Computed values

At the r2SCAN+rVV10 level, the reaction Mo(cht)(CO)3 → Mo(cht)(CO)2* + CO* (Mo(cht)(CO)3 = tricarbonyl(cycloheptatriene)molybdenum) at a full inhibitor layer of aniline (bound by aniline → C6H6N* + ½ H2; 2.6 per nm²) on clean Mo(110) surface (1.54 nm² supercell) (remark: not checked against measurements; a higher saddle may lie on the way; from a constrained structure, not a true saddle) shows a transition-state energy referenced to the reactants at infinite separation of 1.17 eV, an Ea from the adsorbed state of 1.91 eV and a shift of the transition-state energy by the inhibitor, inhibited less uninhibited surface, each at its best site of 6.77 eV.
At the PBE0-D3(BJ)//ωB97X-D3(BJ) level, dissociative ionization of gas-phase BH₂F by electron impact to give BH₂⁺ + F + 2e⁻ (remark: not checked against measurements) shows an Eth (thermochemical, 0 K) of 15.54 eV.
According to DFT (LDA), wurtzite-type Al₀.₆₇Sc₀.₃₃N with gallium substituted on 16.7% of the cation sites ((0001) film, biaxial strain ε = -2%, one quasi-random cation arrangement in an Al₂₄Sc₁₆Ga₈N₄₈ cell) (remark: the same calculation in r2SCAN+rVV10 missed its lab check) has an ε∞ perpendicular to c of 5.52 and a high-frequency relative permittivity ε∞ along c of 5.77.
At the HSE06 on r2SCAN+rVV10 geometries level, a Pca2_1 Hf₀.₅Zr₀.₅O₂ (100) slab in vacuum (5 cation layers) ([001] polar axis, Hf and Zr on alternating atomic planes, pristine surfaces) (remark: this method missed its lab check; the k-mesh can miss a band edge) shows an ionisation energy from the bulk band edge (polarisation's positive face) of 8.56 eV and an ionization energy (IE) from the bulk VBM at the face with negative polarization charge of 8.69 eV.
According to r2SCAN+rVV10, a substrate-free HfO₂ film 8 cation layers thick, cut parallel to the (011) plane of the monoclinic P21/c crystal (1 O removed per 37 Å² of each surface, with 2 Cl added in place of each) (remark: not checked against measurements) has an average cation–Cl bond length for surface Cl coordinated to 1 cation of 2.34 angstrom, a mean net atomic charge from Bader analysis for surface chlorine bound to 1 cation of -0.63 e, a mean bond distance from surface Cl to its 2 nearest-neighbor cations of 2.68 angstrom, a mean QTAIM charge of surface Cl with 2 nearest-neighbour cations of -0.66 e, a mean bond distance from surface O to its 3 nearest-neighbor cations of 2.09 angstrom and a mean QTAIM charge of surface O with 3 nearest-neighbour cations of -1.30 e.
At the scalar-relativistic LDA level, an isolated pair of neutral Rb and Te atoms (lowest electronic state found, head-on collision, by centre-of-mass energy) (remark: not checked against measurements) shows a minimum internuclear distance at a collision energy of 1000 eV of 0.693 angstrom and a minimum internuclear distance at a collision energy of 3000 eV of 0.4866 angstrom.
At the DFT-r2SCAN level, TiN in Fm3̄m, cubic (uniaxial tension along [111] superimposed on a constant hydrostatic pressure of 4 GPa, other stress components relaxed, stress and strain relative to the hydrostatic state) shows a volume change at 1% tensile strain of 0.5 %, a volume change at 2.5% tensile strain of 1.3 %, a volume change at 5% tensile strain of 2.6 %, a volume change at 7.5% tensile strain of 4.0 %, a volume change at 10% tensile strain of 5.5 % and a volume change at 12.5% tensile strain of 7.0 %.
At the one-shot HSE06 on r2SCAN+rVV10 orbitals and geometries level, a free-standing (100) film of 4 cation layers cut from body-centred tetragonal (P42/mnm) AlN (indexed on a 5.3 × 5.3 × 3.1 Å cell, bare) (remark: not checked against measurements; the k-mesh can miss a band edge) shows an ionization energy averaged over both surfaces of 6.37 eV, an electron affinity averaged over both surfaces of 2.03 eV and a calculated band gap Eg (counting any surface states) of 4.34 eV.
At the rev-vdW-DF2 level, Pt(CH₃)₃* on Si-terminated PtSi(011) (setting with b < a < c) (remark: this method missed its lab check; some starts fell apart, so it may be short-lived) shows a formation energy w.r.t. Pt(s) + CH₄(g) + H₂(g) of 1.76 eV.
According to r2SCAN+rVV10, free-standing wz-ZnO(101̄0) (bulk space group P6_3mc, thickness of 6 cation layers) ((2×1) cell, peroxide-type oxygen coverage of 1 added O per 34 Å² on each side) (remark: not checked against measurements) has a longitudinal surface stress along the 6.46 Å edge of the surface cell (negative if compressive) of -1.41 N/m, a surface stress f⊥ (perpendicular to the 6.46 Å cell edge, positive for tension) of -0.20 N/m and an unsigned shear surface stress along the cell's 6.46 Å side of 0.01 N/m.
At the r2SCAN with HSE06 band edges level, F(O) in tetragonal perovskite PbTiO₃ (substitutional site 1b, coordination number 1 with Ti ligands, mean bond length at the site 1.76 Å) (remark: a further charge may be stable; this method missed its lab check) shows a most positive stable charge of 1 e and a minimum stable charge q_min of 0.00 e.
According to ωB97M-V//ωB97X-D3(BJ), the gas-phase ion-pair formation e⁻ + SiMe(OEt)3 → SiMe(OEt)2⁺ + OEt⁻ + e⁻ (remark: not checked against measurements) has an Eth (thermochemical, 0 K) of 9.34 eV.